Simulation summary

Crystal  Case  Theory  Remark  Adsorption energy (negative if bound) [eV]
SiMe3(NHSiMe3) adsorbed on bare Ti(0001)  coverage 0.84 per nm², intact  r²SCAN+rVV10  this method missed its lab check; the slab's magnetism is unchecked; the slab's magnetism is probably much exaggerated; at best metastable, as a reacted form is lower in r2SCAN+rVV10  -0.72